DFT results

C₂CuRb (P4/mmm, tetragonal)
functional: DFT-r2SCAN
rms displacement at 298 K (Rb, c): 0.269 Å
rms displacement at 298 K (Rb, perpendicular to c): 0.160 Å
rms displacement at 298 K (Cu, c): 0.101 Å
rms displacement at 298 K (Cu, perpendicular to c): 0.177 Å
rms displacement at 298 K (C, c): 0.103 Å
rms displacement at 298 K (C, perpendicular to c): 0.168 Å

Pt3GaO8 (R-3m)
functional: r2SCAN+rVV10
mean phonon frequency: 396 cm-1
Debye temperature of the mean phonon frequency: 760 K
widest phonon gap: 0 cm-1
zero point energy: 73.7 meV/atom
isochoric specific heat at 298 K: 0.276 J/(g K)

IrNa₃O₄ (Cmmm, orthorhombic), T = 600 K
functional: DFT-r2SCAN
frequency below which heat is carried in 100 nm grains (50%): 132 cm-1
frequency below which heat is carried in 100 nm grains (90%): 467 cm-1

AlAsGa₂Se₃ (Cm, monoclinic)
functional: r2SCAN+rVV10 and r2SCAN
strongest infrared line: 281 cm-1
strongest infrared line's intensity: 325 km/mol
total infrared intensity: 1707 km/mol
highest polar longitudinal frequency: 431 cm-1

LaMn3Cr4O12 (Im-3)
functional: r2SCAN+U
isochoric specific heat at 298 K: 0.521 J/(g K)

AgCaFSe (P4/nmm, tetragonal), mobile holes (h⁺)
functional: r2SCAN + spin-orbit coupling
Seebeck coefficient at 300 K (doping 1e+18 per cm³): 573 μV/K
Seebeck coefficient at 300 K (doping 1e+19 per cm³): 377 μV/K
Seebeck coefficient at 300 K (doping 1e+20 per cm³): 200 μV/K
Seebeck coefficient at 300 K (doping 1e+21 per cm³): 85 μV/K

Bi₂Ca₂O₂Se₃ (C2/m, monoclinic)
functional: DFT-r2SCAN
highest polar longitudinal frequency: 559 cm-1

CaGa2Sb2O7 (R32)
functional: DFT-r2SCAN
mean phonon frequency (Ca): 190 cm-1
mean phonon frequency (Ga): 252 cm-1
mean phonon frequency (Sb): 165 cm-1
mean phonon frequency (O): 429 cm-1